Simulation summary

Compound; Symmetry; Case; Functional; Remark; γ_surf [J/m²]; observed
(100) Ga26SbN27 surface; Fm-3m; -; r²SCAN; may be polar; 0.4; -
(210) Ba2Ti5O9 surface; P4/mmm; -; r²SCAN; -; 1.3; -
(0001) FeCo4Al surface; P3m1; -; r²SCAN; -; 2.4; -
(001) Zr3AsTe3 surface; P2_1/m; -; r²SCAN; -; 0.2; -
(0001) SrGaSn surface; P6_3/mmc; -; r²SCAN+rVV10; -; 0.9; -
(100) pyrite-type MgSe2 surface; -; -; r²SCAN+rVV10; -; 0.5; -
(301) KRh4As12 surface; Im-3; -; r²SCAN+rVV10; -; 1.3; -
delafossite YCuO2; R-3m; (01-12) surface; r²SCAN; -; 0.8; -
(100) LaOsGe3 surface; I4mm; -; GGA-PBEsol; -; 1.3; -
(100) SrPd2Tl2 surface; Pnma; -; r²SCAN; -; 0.7; -
(110) CuHg2InS4 surface; Pmn2_1; -; r²SCAN; -; 0.2; -
(111) LiRh2Si2 surface; P4/mbm; -; GGA-PBEsol; -; 1.6; -
SrNi2Ir3; P6/mmm; (21-31) surface, no spin; r²SCAN; -; 2.0; -
(10-13) hcp cadmium metal surface; -; -; r²SCAN+rVV10; -; 0.8; Cd (phase not stated): mean surface energy 0.67 J/m² (573 K)
GeW2O8; P2/c; (010) surface; r²SCAN; -; 0.4; -
(-111) Ni7PtSi8 surface; P-1; no spin; r²SCAN+rVV10; -; 1.9; -
CsSrH3; Pm-3m; (110) surface; r²SCAN; -; 0.4; -
LaNbO3(TeO3); P-1; (110) facet; r²SCAN; -; 0.7; -
(10-2) Na2SnSe3 surface; P2_1/c; -; r²SCAN+rVV10; perhaps lowered by a distortion; 0.3; -
(102) YSc4Zr surface; Amm2; -; r²SCAN; -; 1.3; -
La5Ge6; Cmmm; (101) surface; r²SCAN; -; 0.8; -
(110) Zr2Be3Si surface; Fmmm; -; r²SCAN; -; 2.3; -
Cr2GaN; P63/mmc; (10-11) surface; r²SCAN; -; 1.6; -
(0001) Hf10Ga3Sb3 surface; P-62m; -; r²SCAN; -; 1.6; -
YRh2Si; P63/mmc; (10-11) surface; r²SCAN+rVV10; -; 2.2; -
(510) CdZn4S5 surface; Cmc2_1; -; r²SCAN; -; 0.5; -
WN2 (tungsten dinitride); Fd-3m; (111) facet; r²SCAN; -; 1.4; -
(0001) ScMn6Sn6 surface; P6/mmm; -; RPBE; -; 0.8; -
(211) Mn3Os13 surface; Amm2; -; r²SCAN; -; 3.1; -
BaGa2As2; P21/c; (121) surface; r²SCAN+rVV10; -; 0.6; -
(105) Fe3Ni4 surface; I4/mmm; -; r²SCAN; -; 2.3; -
(100) NbTe3 surface; P2_1/m; -; r²SCAN+rVV10; -; 0.1; -